First-principles data

1. Sr2MgAsPO8 [R3m]: r2SCAN mean atomic volume 13 Å³ per atom